Calculated properties

Compound; Symmetry; Case; Method; Remark; Result
H2Mg2SiO5; Imm2; ε_biax = +2% in the (001) plane; GGA-PBEsol; -; "E_strained − E_unstrained 3.777 meV/atom; average of the two in-plane principal stresses (tension taken as positive) 2.775 GPa"
WSeTe; P63mc; -2.25% biaxial strain in the (0001) plane, other dimensions held; LDA; -; "E_strained − E_unstrained 15.90 meV/atom; average of the two in-plane principal stresses (tension taken as positive) -5.489 GPa"
4H-silicon carbide; -; [11-20] axis strained uniaxially by -1%; GFN1-xTB (tight binding); -; "E_strained − E_unstrained 1.254 meV/atom; σ (uniaxial, tension positive) -3.565 GPa"
delta′-dititanium nitride; -; ε_biax = -1.5% in the (001) plane; optB88-vdW; doubtful: it includes the strain energy of another functional's geometry; E_strained − E_unstrained 22.11 meV/atom
Bi3Se4; R-3m; [1-100] axis strained uniaxially by -0.8%; LDA; doubtful; E_strained − E_unstrained -0.085 meV/atom
Ti3HfC3N; R3m; -1.5% biaxial (0001) strain at constant perpendicular cell length; GFN1-xTB (tight binding); -; "E_strained − E_unstrained 7.576 meV/atom; average of the two in-plane principal stresses (tension taken as positive) -9.164 GPa"
W3Ta2C2N3; P3m1; ε_biax = +1% in the (0001) plane; PET-OMAD-S (machine-learned potential); -; "E_strained − E_unstrained 4.423 meV/atom; average of the two in-plane principal stresses (tension taken as positive) 6.700 GPa"
HgGeTe2; -; sheet, +2.4% biaxial strain in its plane; CHGNet 0.3.0 (machine-learned potential); -; "E_strained − E_unstrained 1.621 meV/atom; average in-plane stress (tensile positive) 0.249 N/m"
β-tantalum metal; P4_2/mnm; -3% axial strain along [001] at fixed cross-section; SevenNet-l3i5 (machine-learned potential); -; "E_strained − E_unstrained 13.59 meV/atom; σ (uniaxial, tension positive) -8.018 GPa"
TiW3; P2/m; -1.5% uniaxial strain along [001]; EAM (force field); -; "E_strained − E_unstrained 3.591 meV/atom; σ (uniaxial, tension positive) -4.689 GPa"
alpha-zinc phosphide; -; +1.6% biaxial (001) strain at constant perpendicular cell length; PET-OMAD-S (machine-learned potential); -; "E_strained − E_unstrained 4.605 meV/atom; average of the two in-plane principal stresses (tension taken as positive) 2.488 GPa"
TaZrC2; Pmm2; ε_biax = -0.75% in the (001) plane; GGA-PBEsol; doubtful; E_strained − E_unstrained 2.652 meV/atom
AuTe2I; Pmma; +3% biaxial strain in the (010) plane; PBE+D3(BJ); -; "E_strained − E_unstrained 10.57 meV/atom; average of the two in-plane principal stresses (tension taken as positive) 1.752 GPa"
W2MoN3; P-62c; ε_biax = -1% in the (11-20) plane; GGA-PBEsol; doubtful; E_strained − E_unstrained 5.311 meV/atom
zinc-blende GaSb; F-43m; +1.5% uniaxial strain along [110]; PET-MAD-S 1.6 (machine-learned potential); -; "E_strained − E_unstrained 1.374 meV/atom; σ (uniaxial, tension positive) 1.075 GPa"
Ag2ZnSnS4; I-42m; +2.4% biaxial strain in the (100) plane, other dimensions held; GGA-PBEsol; -; "E_strained − E_unstrained 10.37 meV/atom; average of the two in-plane principal stresses (tension taken as positive) 3.056 GPa"